Simulation summary

gallium arsenide, defect pair of antisite arsenic on the gallium sublattice and arsenic-site carbon, charge 0, C3v symmetry, local vibrational mode: the highest of 2, 2-fold degenerate by RPBE at r²SCAN's lattice -> harmonic wavenumber for a supercell of 64 lattice sites with single-k-point sampling 519 cm^-1